DFT results

Task: estimate the HSE06 hybrid DFT result for Hg₆SeTe₅ (Cmmm, no. 65).
Answer: calculated bandgap energy 0.00 eV

Task: estimate the r²SCAN+rVV10 result for WMo₂N₃ (P3̄m1, no. 164) (+2% uniaxial strain along [0001]).
Answer: calculated bandgap energy 0.00 eV